At the HSE06 level, SrMgHfTiO6 [Pmmm, no. 47] (remark: doubtful: it includes the strain energy of another functional's geometry) shows an alloy formation enthalpy from the P4/mmm parent compounds Sr2HfTiO6 and Mg2HfTiO6 of 2.921 meV per atom.